formula; theory; remark; result
ML WSe2 covered by a-AlO0.6N0.6; dielectric-dependent PBE0; "a learned potential made the glass; this method failed its lab check"; theoretical insulator gap 4.697 eV
NbAl3/ZnSe(110) stack; r²SCAN with HSE06 band edges; this method failed its lab check; "electron barrier 0.29 eV; hole barrier 2.00 eV"